First-principles data

## GaAu₁₄Pd [Amm2]
DFT-r2SCAN results
N(E_F) with SOC: 0.31 per eV per atom